DFT results

tetragonal CsSn intermetallic [I4₁/acd] by DFT (r2SCAN) => average electron effective mass 0.41 m_0
CdBeSe2 [Pna21] by DFT (r2SCAN) => average electron effective mass 0.20 m_0
K-phase YSiO₂N [C2/c] by DFT (r2SCAN) => average electron effective mass 0.56 m_0
monoclinic Ge4 Se6 Si1 [Cc] by r2SCAN+rVV10 => average electron effective mass 2.00 m_0